formula	symmetry	system	functional	calculated Eg [eV]
SrGeF	R-3m, #166	[1-100]–[11-20] shear strain: +2.25%	MGGAC	1.33